Q: What does OFR2 give for the (100) surface of tetragonal CuMoTi (space group P4/nmm) (7.8 Å film)?
A: The E_vac − EF is 3.64 eV.